Calculations on an O atom (bonded to 1 In, 1 Ga and 1 Zn at 1.78 to 2.13 Å) in underdense amorphous InGaZnO4 of density 4.75 g/cm³ (defect-free, quenched sample 6) with r2SCAN with semicore states (remark: such values missed their lab check; a learned potential made the glass) yield a C_Q(¹⁷O) of 5.25 MHz.